First-principles data

compound	space group	theory	result
Pd$_2$Pt$_8$Cu	C2/m	DFT (r2SCAN)	resistivity times mean free path along worst axis 13.3 ×10⁻¹⁶ Ω m²
ScZrC	C2/m	DFT (r2SCAN)	resistivity times mean free path along worst axis 47.5 ×10⁻¹⁶ Ω m²
PdGe$_4$	Ccce	DFT (r2SCAN)	resistivity times mean free path along worst axis 26.3 ×10⁻¹⁶ Ω m²
CaLaPt$_{10}$Sb$_2$	R-3	DFT (r2SCAN)	resistivity times mean free path along worst axis 25.5 ×10⁻¹⁶ Ω m²
BaPt$_2$BiSb	P2$_1$/m	r2SCAN+rVV10	resistivity times mean free path along worst axis 44.3 ×10⁻¹⁶ Ω m²
FeNi$_2$InN	P4/mmm	DFT (r2SCAN)	resistivity times mean free path along worst axis 29.8 ×10⁻¹⁶ Ω m²; spin polarisation of current 14 %
SrLa$_3$Al$_2$	Pmc2$_1$	DFT (r2SCAN)	resistivity times mean free path along worst axis 43.5 ×10⁻¹⁶ Ω m²
ScAgGe	Pnma	DFT (r2SCAN)	resistivity times mean free path along worst axis 270 ×10⁻¹⁶ Ω m²
FeCu$_3$	P-6m2	DFT (r2SCAN)	resistivity times mean free path along worst axis 10.6 ×10⁻¹⁶ Ω m²; spin polarisation of current 56 %
YMg$_2$Au$_8$	C2/m	DFT (r2SCAN)	resistivity times mean free path along worst axis 17.7 ×10⁻¹⁶ Ω m²
ZrNi$_9$Sb$_2$	P4/mmm	DFT (r2SCAN)	resistivity times mean free path along worst axis 77.5 ×10⁻¹⁶ Ω m²
Ac4IrBr5	Immm	r2SCAN+rVV10	resistivity times mean free path along worst axis 433 ×10⁻¹⁶ Ω m²
Y2CuAl8	P4/mmm	DFT (r2SCAN)	resistivity times mean free path along worst axis 26.5 ×10⁻¹⁶ Ω m²
NiPdSi	P-62m	DFT (r2SCAN)	resistivity times mean free path along worst axis 21.7 ×10⁻¹⁶ Ω m²
Zr$_6$ZnIn	P4/mmm	DFT (r2SCAN)	resistivity times mean free path along worst axis 14.6 ×10⁻¹⁶ Ω m²
Ca$_3$Pt$_3$Ga$_8$	Immm	DFT (r2SCAN)	resistivity times mean free path along worst axis 27.8 ×10⁻¹⁶ Ω m²
Hf$_3$Ir$_2$Zn	P4/mmm	DFT (r2SCAN)	resistivity times mean free path along worst axis 26.5 ×10⁻¹⁶ Ω m²
SrRh$_2$Si	Pmmn	DFT (r2SCAN)	resistivity times mean free path along worst axis 49.8 ×10⁻¹⁶ Ω m²
Ba$_2$AgZn$_3$Ge$_4$	P-4m2	DFT (r2SCAN)	resistivity times mean free path along worst axis 37.1 ×10⁻¹⁶ Ω m²
La$_3$Rh$_2$Pd$_2$Ge$_4$	Immm	DFT (r2SCAN)	resistivity times mean free path along worst axis 29.8 ×10⁻¹⁶ Ω m²
Sc$_8$As$_3$SeS$_4$	R-3m	DFT (r2SCAN)	resistivity times mean free path along worst axis 16.2 ×10⁻¹⁶ Ω m²
La3Ag4Al2	C2/m	DFT (r2SCAN)	resistivity times mean free path along worst axis 23.8 ×10⁻¹⁶ Ω m²
Y$_3$Al$_4$	Cmcm	DFT (r2SCAN)	resistivity times mean free path along worst axis 34.7 ×10⁻¹⁶ Ω m²
FeNi12Si3	P4/mmm	DFT (r2SCAN)	resistivity times mean free path along worst axis 39.0 ×10⁻¹⁶ Ω m²; spin polarisation of current 56 %